Computed values

Calculations on Sn2Pb6Te5S3 (Cm, No. 8) with DFT-LDA (remark: doubtful: it includes the strain energy of another functional's geometry) yield a formation energy of -0.4 eV/atom.
Calculations on Ge5Si4C (R3m, No. 160) with mBEEF (remark: doubtful: it includes the strain energy of another functional's geometry) yield a formation energy of 0.3 eV/atom.